At the harmonic transition-state theory on rev-vdW-DF2 level, the reaction Ta(CH3)(NH)Cl2* + H* → Ta(NH)Cl2* + CH4* on N-terminated ε-TaN(10-11) (remark: this method missed its lab check on barriers; the barrier may be far too high, as the path may not begin at the reactant's lowest pose) shows a lg(kf/s⁻¹) at 200 °C, site-normalised, unit coverages of -2.7, a lg(kf/s⁻¹) at 300 °C, site-normalised, unit coverages of 0.1, a lg(kf/s⁻¹) at 400 °C, site-normalised, unit coverages of 2.0 and a log10 of the reverse rate constant in s⁻¹ at 300 °C, per site at unit coverages of 1.6.

According to HSE, a vacancy of Ge next to a vacancy of Si in zinc-blende SiGe (space group F-43m) (an ordered alloy, charge -2, spin 1, about Cs symmetry, nucleus: Si with 4 Ge at 2.40 to 2.42 Å, 2.42 Å from the atom with the most spin, mean of 2 alike) has a N↑ − N↓ in the atom's Voronoi cell of 0.050 electrons, a l = 0 projected spin population in the atom's PAW sphere of 0.003 electrons, a net p-electron spin within the atom's projector augmented-wave sphere of 0.014 electrons and an atomic d spin population ρd (PAW sphere) of 0.003 electrons.

At the r²SCAN+rVV10 with HSE06 band edges level, a Sb atom occupying a W lattice site in 2H-WSe2 (remark: this method missed its lab check on levels) shows a zero-phonon line for electron capture in charge state 0 of 0.95 eV, a lattice reorganization energy λ (e⁻ capture, initial q = 0) of 0.04 eV and a full width at half maximum of the emission band at room temperature for electron capture at charge 0 of 0.11 eV.

At the r²SCAN+rVV10 level, the reaction Hf* + WCl6(g) → [1 W in Hf's place, with 2 Cl adsorbed]* + HfCl4(g) at a top Hf atom (originally bonded to 6 O) on m-HfO2(-111), clean surface (1.31 nm² cell) (remark: not checked against measurements) shows a conversion-step reaction energy (negative = exothermic) of -2.15 eV.

According to HSE, Mo at a substitutional site in cubic diamond (C) (net spin 1 μB at charge +1 and 2 μB at charge 0) (remark: such values missed their lab check) has a full width at half maximum of the emission band at 0 K for electron capture at charge +1 of 0.25 eV and an emission bandwidth at 0 K for hole capture by a center of charge 0 of 0.14 eV.

According to r²SCAN, an H atom (of a hydroxyl; nearest O at 0.974 and 2.08 Å; its O has Ga at 1.91 Å (which has 4 O), In at 2.21 Å (6 O)) at interstitial H (charge -1; as a hydroxyl; nearest metals Ga at 2.5 Å, Ga at 2.7 Å, In at 2.7 Å, Zn at 2.7 Å and Ga at 2.8 Å) in amorphous InGaZnO4 (remark: such values missed their lab check, which had only other elements; a learned potential made the glass; it may ionize in a larger cell; metals trap two of the electrons, and in HSE06 such forms are almost never as stable as charge +1; includes a lasting rearrangement of the glass) has a ²H quadrupole coupling constant C_Q of 0.266 MHz and an asymmetry parameter of the nuclear quadrupole interaction of 0.08.

According to LAK on r²SCAN geometries, an O atom (neighbours Ga at 1.82 Å (which has 4 O), Zn at 1.93 Å (4 O), Zn at 1.93 Å (4 O); 3.33 Å from the defect) at an O vacancy holding one H (charge +1; as H on metal; the missing O was bonded to 1 Ga and 3 Zn; nearest metals Ga at 1.8 Å, Zn at 1.9 Å, Zn at 2.4 Å, Zn at 3.0 Å and Zn at 3.2 Å) in amorphous Ga-Zn oxide (Ga:Zn = 1:2) (remark: such values missed their lab check; a learned potential made the glass; the sign means little, as η is near 1) has a NQCC C_Q for ¹⁷O of -4.12 MHz and an asymmetry parameter of the nuclear quadrupole interaction of 0.98.

According to LAK on r²SCAN geometries, an O atom (bonded to 2 In and 2 Zn; 2.63 Å from the defect) at interstitial H (charge -1; as H on metal; nearest metals In at 1.8 Å, In at 2.5 Å, In at 2.9 Å, In at 3.2 Å and Zn at 3.3 Å) in amorphous In-Ga-Zn oxide (In:Ga:Zn = 2:1:3) (remark: such values missed their lab check; a learned potential made the glass; usually not the lowest form at this charge; the sign means little, as η is near 1) has a NQCC C_Q for ¹⁷O of 2.21 MHz.

At the r²SCAN+rVV10 level, wurtzite Al0.67Sc0.33N with La on 8.33% of the cation sites ((0001) film at +1% biaxial strain, one quasi-random Al28Sc16La4N48 cell) (remark: this method missed its lab check) shows an electromechanical coupling coefficient k_t² of 20.1 %.

At the GGA-PBEsol level, tetragonal (P42/nmc) Hf0.5Zr0.5O2 co-doped with Gd on 12.5% and Ge on 6.25% of the cation sites, with compensating vacancies on 3.12% of the O sites (stress-free, one quasi-random Hf13Zr13Gd4Ge2O62 cell) (remark: the same calculation in r2SCAN+rVV10 missed its lab check) shows a mean static relative permittivity at constant strain of 37.5, a smallest principal component of the clamped static dielectric tensor of 33.0, an intermediate principal static dielectric constant (strain-clamped) of 37.6 and a maximum principal static dielectric constant, strain-clamped of 41.8.

At the GGA-PBEsol level, random vacancies on the Ti sublattice of TiAl (space group #123) (11.8 per 100 lattice sites, or 24% of the Ti sites) (remark: the lattice partly rebuilt itself on relaxing; a cell changed shape, which a film might not allow; not fully relaxed) shows a volumetric mass density of 3.57 g/cm^3 and a ΔV/V0 vs. the defect-free crystal with equal site count (uncertainty ≥ 0.5 percentage points) of -6.2 %.

At the harmonic transition-state theory on r²SCAN+rVV10//rev-vdW-DF2 level, the surface reaction N2H4* + F* ⟶ NH2NH* + HF* on the Ir(211) slab (remark: the same calculation in rev-vdW-DF2 missed its lab check on barriers) shows a lg(kf/s⁻¹) at 200 °C, site-normalised, unit coverages of 9.1, a lg(kf/s⁻¹) at 300 °C, site-normalised, unit coverages of 9.6, a lg(kf/s⁻¹) at 400 °C, site-normalised, unit coverages of 10.0 and a log10 of the reverse rate constant in s⁻¹ at 300 °C, per site at unit coverages of 12.0.

At the harmonic transition-state theory on optB88-vdW//rev-vdW-DF2 level, the reaction SiBr2I* → SiBrI* + Br* on Si-terminated tetragonal MoSi2(112) (remark: the same calculation in rev-vdW-DF2 missed its lab check on barriers; the saddle has no imaginary mode on a rigid slab) shows a log10(kf/s⁻¹) at 200 °C of 10.7, a log10(kf/s⁻¹) at 300 °C of 11.0, a log10(kf/s⁻¹) at 400 °C of 11.2 and a log10 of the reverse rate constant in s⁻¹ at 300 °C, per site at unit coverages of 7.5.

At the rev-vdW-DF2//r²SCAN+rVV10 level, (cyclopentadienyl)tris(dimethylamido)hafnium adsorbed on a full inhibitor layer of C6H6 (bound by C6H6 → C6H5* + ½ H2; 2.7 per nm²), less one molecule per cell, on bare W(110) (1.48 nm² cell) (remark: not checked against measurements) shows an adsorption energy for molecular (undissociated) adsorption, negative if favorable of -1.77 eV.

According to optB88-vdW//rev-vdW-DF2, splitting of CHOH* into co-products CH* and OH* on the (111) face of molybdenum (remark: not checked against measurements) has a reaction energy with each species adsorbed separately of -1.74 eV.

According to CCSD(T)//ωB97X-D3(BJ), gaseous LuI2 (name: lutetium diiodide) (remark: not checked against measurements; probably a little low, as the bonds to iodine come out too short) has an EA_vert of 1.76 eV and a first VDE of the corresponding monoanion of 1.95 eV.

At the scalar-relativistic LDA level, a pair of neutral Fe and As atoms in vacuum (lowest electronic state found, classical scattering by the repulsive part of the potential, by centre-of-mass energy) (remark: not checked against measurements) shows a transport cross section at 100 eV of 3.57 Å², a transport cross section at 300 eV of 2.27 Å², a transport cross section at 1000 eV of 1.20 Å² and a transport cross section at 3000 eV of 0.605 Å².

According to RPBE ΔSCF on r²SCAN+rVV10 geometries, a C atom (bonded to H, 2 C and Mg; one of 10 alike) of gaseous bis(cyclopentadienyl)magnesium (MgCp2) (isolated molecule) (remark: its lab check passed, but lacked some of these elements) has a binding energy Eb of the carbon 1s level with respect to the vacuum level on a scale anchored to one measured peak of 289.89 eV and a ΔBE(C 1s) vs. gas-phase CH4 (reference C bonded to 4 H) of -0.95 eV.

According to B2GP-PLYP-D3(BJ)//ωB97X-D3(BJ), gaseous NiOF⁻ (triplet, anion of: fluorooxonickel) (remark: the singlet is spin-contaminated, so the true gap is probably about twice this) has an electronic energy of the singlet state with respect to the triplet state of 0.52 eV.

At the r²SCAN level, Mo diffusion by exchange with a vacancy in ZrB2 (space group #191) (on Zr's site, paired with a vacancy of Zr) shows a net atomic charge of Mo from Bader analysis, lowest-energy state of 0.91 e, a Mo magnetic moment in the lowest-energy configuration of 0.0 μB, a defect-induced volume change upon relaxation, lowest-energy state of -9.6 Å3, a d_min(Mo-B) in the lowest-energy configuration of 2.51 Å and a d_min(Mo-Zr) in the lowest-energy configuration of 3.15 Å.

At the transition-state theory on rev-vdW-DF2//r²SCAN+rVV10 level, the ligand transfer F* + HCl → Cl* + HF, which hands Cl to a top Si atom (originally bonded to 3 O and 1 F) on α-cristobalite SiO2(101) slab with a surface concentration of 4.9 F atoms per nm² (1.63 nm² cell) (remark: r2SCAN+rVV10 missed its lab check on barriers) shows a log10 of the rate of passing over the activation barrier in s⁻¹ per available site, gas reactant at 1 Torr, 150 °C of -15.3, a log10 of the rate of passing over the activation barrier in s⁻¹ per available site, gas reactant at 1 Torr, 250 °C of -11.9, a log10 of the rate of passing over the activation barrier in s⁻¹ per available site, gas reactant at 1 Torr, 350 °C of -9.5, a log10 of the unimolecular rate constant in s⁻¹ at 150 °C, adsorbed state to transition state of -8.4 and a log10 of the unimolecular rate constant in s⁻¹ at 250 °C, adsorbed state to transition state of -4.8.

At the transition-state theory on PBEsol with r²SCAN+rVV10's prefactor level, a single In adatom on bare InP(110) (remark: the same calculation in r2SCAN+rVV10 missed its lab check on barriers) shows a hopping rate per path in the second easiest direction at 25 °C of 410 s⁻¹, a hopping rate per path in the second easiest direction at 100 °C of 35000 s⁻¹, a hopping rate per path in the second easiest direction at 250 °C of 5.4e+06 s⁻¹ and a hopping rate per path in the second easiest direction at 400 °C of 8.8e+07 s⁻¹.

At the PBE0-D3(BJ)/SMD//B3LYP-D4 with no outer waters level, the conversion of [Zn(H2O)6]²⁺ to dissolved [Zn(HCO3)(OH)(H2O)3] in water with uptake of one CO3²⁻ and loss of 2 H2O (ligand, in any protonation state: carbonate) (remark: the same calculation in ωB97M-V/SMD missed its lab check; the method's mean absolute error on like measurements is 8.8 log units) shows a log K for binding at 25 °C of 16.0.

According to scalar-relativistic ωB97M-V, a pair of neutral Mg and K atoms in vacuum (lowest electronic state found, relative to the separate atoms) (remark: not checked against measurements) has a potential energy of interaction with the atoms 0.4 Å apart of 1096.0 eV, a potential energy of interaction with the atoms 0.45 Å apart of 802.3 eV, a potential energy of interaction with the atoms 0.5 Å apart of 591.5 eV, a potential energy of interaction with the atoms 0.6 Å apart of 341.6 eV, a potential energy of interaction with the atoms 0.7 Å apart of 213.6 eV and a potential energy of interaction with the atoms 0.8 Å apart of 143.5 eV.

According to r²SCAN, C-alloyed polar Pca2₁ Hf0.5Zr0.5O2 with C on 6.25% of cation sites (stress-free, one quasi-random Hf15Zr15C2O64 cell, uniform polarization reversal with oxygen crossing the cation planes, through Pbcm) (remark: not checked against measurements) has a ferroelectric switching barrier of 212.4 meV per formula unit, an energy of the switched state relative to the initial state, with the dopant sites unchanged of -1.4 meV per formula unit and a spontaneous polarisation along c, taken as half the switched charge of 72.3 μC/cm2.

According to optB88-vdW//rev-vdW-DF2, W((CH3)3CN)2(N(CH3)2) adsorbed on Si-terminated tetragonal WSi2(112) (remark: the same calculation in rev-vdW-DF2 missed its lab check) has a ΔE_form (ref. W(s), CH4(g), NH3(g), H2(g)) of 4.90 eV.

At the HSE06 on r²SCAN geometries level, an O atom (bonded to 4 In at 2.11 to 2.30 Å) (the lower in coupling of 2 such) in non-crystalline In–Ga–Zn oxide with [In]:[Ga]:[Zn] = 10:1:1 (defect-free, quenched sample 3) (remark: such values missed their lab check; a learned potential made the glass) shows a NQCC C_Q for ¹⁷O of 1.23 MHz.

At the HSE06 on r²SCAN geometries level, a Zn atom (bonded to 4 O; to 5 O without the defect; 3.92 Å from the defect) at an O vacancy (charge +2; the missing O was bonded to 3 In; nearest metals In at 2.1 Å, In at 2.6 Å, In at 3.4 Å, In at 3.5 Å and In at 3.5 Å) in In-Zn-O in the amorphous phase (In:Zn at. ratio 2:1) (remark: such values missed their lab check; a learned potential made the glass) shows a ⁶⁷Zn C_Q of 15.2 MHz.

According to HSE, interstitial O in amorphous In-Ga-Zn oxide (In:Ga:Zn = 1:2:1) (at a site where it rests at charge 0 as a peroxide ion, with O bonded to Zn at 2.04 Å, Zn at 2.04 Å, Zn at 2.05 Å, and O bonded to Ga at 2.01 Å, In at 2.20 Å, Fermi level at the conduction band minimum, against ½O2) (remark: a learned potential made the glass; not checked against measurements, and a related check on crystals missed; one site in one model) has a formation energy in charge state 0 of 0.79 eV.

According to r²SCAN, a missing O atom complexed with a missing La atom in A-La2O3 (charge -1, on the O site with 4 La at 2.37 to 2.45 Å, atom: O with 3 La at 2.28 to 2.33 Å, 2.5 Å from the defect) has an O Bader charge q (ground state) of -1.33 e and a Δq_Bader(O) relative to the pristine bulk of 0.03 e.

According to r²SCAN + T-matrix and Boltzmann transport, Pt at a substitutional site in Si-I (charge +1, 1 unpaired electron, no free-carrier scattering) (remark: this method missed its lab check on dopants that give free carriers; leaves out scattering by the defect's spin or reorientation; rough, as its electronic state depends on the k-points) has a phonon thermal conductivity at room temperature and a defect density of 1 × 10¹⁷ cm⁻³ of 161 W/(m K), a lattice thermal conductivity (LTC) with 1 × 10^18 defects/cm^3 at room temperature of 144 W/(m K), a κL at room temperature with 1 × 10¹⁹ defects/cm³ of 101 W/(m K) and a κph (T = 300 K, N_def = 1 × 10²⁰ cm⁻³) of 43.0 W/(m K).

At the r²SCAN level, an interstitial H atom complexed with an O atom occupying a C lattice site in 4H-SiC (4H polytype, charge -1, C1 symmetry, atom: the defect's O, with 2 Si as neighbours) shows a ∠(Si–O–Si) of 147 °.